When an O atom (bonded to 2 In and 1 Ga; 3.85 Å from the defect) at an O vacancy holding one H (charge +1; as H on metal; the missing O was bonded to 2 Ga and 1 Zn; nearest metals Zn at 2.0 Å, Ga at 2.5 Å, Ga at 3.3 Å, In at 3.6 Å and In at 3.7 Å) in a-InGaZnO4 (low density, 4.75 g/cc) is calculated with HSE06 on r2SCAN geometries (remark: such values missed their lab check; a learned potential made the glass; includes a lasting rearrangement of the glass), the ¹⁷O QCC (C_Q) is 4.79 MHz. When orthorhombic NiLa (space group #63) (r2SCAN-optimized geometry with lattice parameters a < c < b) is calculated with r2SCAN with spin–orbit coupling + Boltzmann transport with a constant mean free path (remark: the same calculation in r2SCAN missed its lab check; so anisotropic that a polycrystal's value can lie far from the mean), the ordinary RH at 295 K (H ∥ a, low-field limit, negative if electron-like) is -2.84 ×10⁻¹⁰ m³/C, the ordinary low-field Hall coefficient RH for B ∥ b at 295 K (negative for electrons) is -0.169 ×10⁻¹⁰ m³/C, the weak-field ordinary Hall constant at 295 K for a c-axis field (positive if hole-like) is -0.176 ×10⁻¹⁰ m³/C and the low-field ordinary Hall constant at 295 K, averaged over field directions (positive if hole-like) is -1.06 ×10⁻¹⁰ m³/C. When the gas-phase ion-pair formation e⁻ + NiF2 → NiF⁺ + F⁻ + e⁻ is calculated with B2GP-PLYP-D3(BJ)//ωB97X-D3(BJ) (remark: not checked against measurements), the thermochemical onset at 0 K is 10.94 eV. When the reaction [C2F3O2]* + Hf(NMe2)4 → NMe2* + [C2F3O2]Hf(NMe2)3* (Hf(NMe2)4 = tetrakis(dimethylamido)hafnium) at a full inhibitor layer of CF3COOH (bound by CF3COOH → C2O2F3* + ½ H2; 6.3 per nm²), less one molecule per cell, on clean Ru(0001) surface (lateral cell area: 1.57 nm²) is calculated with r2SCAN+rVV10 (remark: not checked against measurements; from a constrained structure, not a true saddle; the adsorbed precursor is ionized, so this holds only at about one per cell), the ΔE‡ (from the adsorbed state) is 1.40 eV.